DFT-r2SCAN predicts that Hf4Ru3Zn (No. 123) has a density ρ of 13.17 g/cc, an average nearest-neighbor distance of 2.798 angstrom, a cell parameter a of 3.235 angstrom, a unit-cell edge length c of 13.04 angstrom and an average distance from the Ru site to its 8 nearest neighbors of 2.799 angstrom. DFT-r2SCAN gives boron triiodide (No. 176) (at 6 gigapascals) a directionally averaged hole effective mass (harmonic mean) of 0.577 m₀. DFT-r2SCAN gives In6AlSb7 (No. 160) (remark: doubtful: the gap is so narrow that the bands may be inverted) an effective mass of electrons of 0.02 m₀. rSCAN gives ordered MnSe0.5Te0.5 (No. 59) (remark: not the ground state; doubtful: it includes the strain energy of another functional's geometry) an E_f of -0.6 eV/atom.